Calculated properties

crystal; space group; system; theory; remark; result; experiment
SrCaBr2; R-3m; +1.5% uniaxial strain along [1-100]; BLYP; -; "mean density of states in a window of roughly ±0.2 eV centred on EF 0.514 states/eV per atom; average band velocity magnitude at EF 3.291 10⁵ m/s; energy relative to the unstrained structure 0.382 meV/atom; longitudinal stress in uniaxial tension (+) or compression (−) 0.219 GPa"; -
Li3BrICl; Cc; -; r2SCAN; -; "shortest center-to-vertex distance in the Li coordination polyhedron 2.374 angstrom; first-shell Li bond distance (max.) 2.775 angstrom"; -
TaNb2Au6; R-3m; external pressure of 6 GPa; PBEsol+DMFT; -; "maximum PM-phase persistent d-shell moment 0.119 Bohr magnetons; instantaneous d-shell moment (maximum over sites) 1.759 Bohr magnetons; mass enhancement m*/m 1.079"; -
ZnZr; P-3m1; lattice parameters set to MgZr values; AM05; -; "mean density of states in a window of roughly ±0.2 eV centred on EF 1.010 states/eV per atom; average band velocity magnitude at EF 2.856 10⁵ m/s"; -
Bi2Se3; P21/m; -; LDA; doubtful: it includes the strain energy of another functional's geometry; ΔEf -0.34 eV/atom; Bi2Se3 (R-3m): formation enthalpy -139.95 kJ/mol
A15 Mo3Ge; -; -; PBEsol; -; ΔEf -0.20 eV/atom; formation enthalpy -21 kJ/mol
La3TlZn2; P-3m1; -; PET-OMat-S (machine-learned potential); -; bulk modulus B0 41 GPa; -
Ti2CdC; P6_3/mmc; -; rSCAN; -; mean density of states in a window of roughly ±0.2 eV centred on EF 0.537 states/eV per atom; -